DFT results

Formula, Case, Method, Result
"TS-2 of aqueous HF2⁻ attack, with NH4⁺, cleaving the Si–Ge bond in Si(OH)3-GeH3, a SiGe cluster model", "3 further explicit waters, etchant at 1 mol/L, its parts already together, associative path; at this point: Si-Ge breaks", B3LYP-D4/C-PCM, Si-Ge distance (bond to the leaving group) 3.167 Å; magnitude of the imaginary frequency 72 cm-1
Si(GeH3)(SiH3)(OH)-GeH3 in water, "starting structure, before any attack on the bond at the dash", B3LYP-D4/C-PCM, Si-Ge distance (bond to the leaving group) 2.400 Å
"TS1, in water, for the OH⁻ anion, accompanied by N(CH3)4⁺, cleaving the Si-Ge bond of SiH2(OH)-GeH3 (SiGe cluster model)", "3 further explicit waters, etchant at 1 mol/L, its parts already together, associative path; at this point: Si-O forms and H transfer", B3LYP-D4/C-PCM, Si-Ge distance (bond to the leaving group) 2.400 Å; magnitude of the imaginary frequency 345 cm-1; Si-O distance (forming bond) 2.154 Å; angle between the forming bond and the bond to the leaving group 86 degrees
second transition state in the aqueous oxidation of the Si-Ge bond of Si(OH)3-Ge(SiH3)3 (a cluster model of SiGe) by peracetic acid, "3 further explicit waters, etchant at 1 mol/L, multistep oxidation; at this point: Ge-O forms, Si-Ge breaks and O-O breaks", B3LYP-D4/C-PCM, Si-Ge distance (bond to the leaving group) 2.473 Å; magnitude of the imaginary frequency 338 cm-1
"first intermediate in the aqueous cleavage of the Si-Ge bond of Si(OH)2-Ge on an edge of a ten-atom cage cut from silicon and capped with H, as on a (100) face, with Si elsewhere (a cluster model of SiGe) by F⁻", "3 further explicit waters, etchant at 1 mol/L, associative path; at this point: adduct", B3LYP-D4/C-PCM, Si-Ge distance (bond to the leaving group) 2.894 Å; Si-F distance (new bond) 1.694 Å; angle between the new bond and the bond to the leaving group 174 degrees
second transition state for Si–Ge bond cleavage in the SiGe cluster model Si(GeH3)2(OH)-GeH3 by HF and H3O⁺ in aqueous solution, "3 further explicit waters, etchant at 1 mol/L, its parts already together, associative path; at this point: Si-Ge breaks and H transfer", B3LYP-D4/C-PCM, Si-Ge distance (bond to the leaving group) 3.249 Å; magnitude of the imaginary frequency 53 cm-1
the second transition state in the aqueous cleavage of the Si-Ge bond of SiH(OH)2-GeH3 (a cluster model of SiGe) by water (helped by H3PO4), "3 further explicit waters, etchant at 1 mol/L, associative path; at this point: Si-Ge breaks", B3LYP-D4/C-PCM, Si-Ge distance (bond to the leaving group) 2.985 Å; magnitude of the imaginary frequency 116 cm-1